V3B2 [P4/mbm] (no grain boundaries, completely diffuse surface scattering, orientation average) was studied in r²SCAN + a Boltzmann size-effect model (remark: not checked against measurements; its bulk resistivity comes from a calculation that missed its lab check), where its resistivity of a 5 nm wide square wire at 295 K equals 39.8 micro-ohm cm, its resistivity of a 10 nm wide square wire at 295 K equals 24.9 micro-ohm cm, its resistivity of a 20 nm wide square wire at 295 K equals 17.3 micro-ohm cm and its resistivity of a 50 nm wide square wire at 295 K equals 12.8 micro-ohm cm.
A nickel interstitial in ferroelectric lithium metatantalate was studied in HSE, where its shortest Ni–O bond length, q = +4 equals 1.83 angstrom, its shortest Ni–O bond length, q = +3 equals 1.85 angstrom, its shortest Ni–O bond length, q = +2 equals 2.04 angstrom, its shortest Ni–O bond length, q = +1 equals 2.06 angstrom and its shortest Ni–O bond length, q = 0 equals 1.80 angstrom.
A free-standing 1.24 nm thick (100) film of Au [Fm-3m] (6 atomic layers) was studied in PBEsol on rescaled r²SCAN geometries (remark: not checked against measurements), where its E − E_bulk per atom at 0 K equals 0.205 eV atom⁻¹ and its surface excess energy based on nominal area at 0 K equals 1.18 J m⁻².
The reaction Si-N + HF → Si-F + H-N of one molecule with one Si-N bond in H-containing amorphous SiOCN (11 at.% H, simulated as Si40O40N18C10H14) (at one 1.72 Å bond picked as typical, with the attacked Si bonded to 2 O and 2 N, and the leaving N to 3 Si at angles of 122° and 127° to the bond, with the molecule beside it, before it reacts) was studied in r²SCAN+rVV10 (remark: the glass is a bond-switching model), where its distance of the departing nitrogen atom from the attacked silicon atom equals 1.73 angstrom, its distance between the attacked Si and the F of the molecule equals 2.98 angstrom, its distance between the F of the molecule and the transferred H equals 0.95 angstrom and its distance between the leaving-group nitrogen and the transferring hydrogen equals 3.56 angstrom.
Within r²SCAN+rVV10, Ca and Sn co-doped wurtzite AlN (16.7% and 16.7% of cation sites, respectively) (0 GPa, Al32Ca8Sn8N48 quasirandom supercell, single configuration) is found to have an average Born dynamical charge of Al transverse to the c axis of 2.59 e, a Z*33(Al), mean, with axis 3 along c of 2.67 e, an average Born dynamical charge of Ca transverse to the c axis of 2.14 e, a Z*33(Ca), mean, with axis 3 along c of 2.20 e, an average Born dynamical charge of Sn transverse to the c axis of 3.20 e and a Z*33(Sn), mean, with axis 3 along c of 3.43 e.
The band of the symmetric Si-O stretch of O bonded to two Si (mixed with the symmetric Si-C stretch of CH3 bonded to Si; motion of the slab's own bonds; one mode per cell) at the reacting site after the step O-H* + SiMe3(NMe2) → O-SiMe3* + HNMe2 on Si(100)-(2×1) surface made up of H–Si–Si–OH dimers with all OH groups on one side of the row (1.2 nm² supercell) was studied in r²SCAN+rVV10 (remark: not checked against measurements; this method's intensities are noisy on Si and Ge, and weak ones by twofold or more; the product may have lower forms), where its out-of-plane IR intensity per cell equals 0.7 km/mol.
an N vacancy near the interface of SiO2 on Si3N4 (interface 1, depth 1.1 Å into a-SiO2, first shell of 3 Si, Fermi energy at the a-Si3N4 VBM, molecular N2 as reference) was studied in r²SCAN (remark: one site in one model; the defect moves or rebonds away from this site; probably a metastable form; not converged with the cell's size; not checked against measurements), where its defect formation energy in charge state -1 equals 5.08 eV.
A surface Zr atom (bonded to 6 O, and to S of the adsorbate; 1.7 Å below the adsorbate-free surface's top heavy atom; one of 2 alike) beside the adsorbed product of the step OH* + EtSH → SEt* + H2O on surface-hydroxylated m-ZrO2(-111) (4.5 OH_br/nm²) (surface coverage 0.75 nm⁻²) was studied in r²SCAN+rVV10 (remark: the product may have lower forms), where its shortest Zr–O bond length equals 2.08 angstrom, its d_max(Zr–O) equals 2.26 angstrom and its d(Zr–S_ads) equals 2.67 angstrom.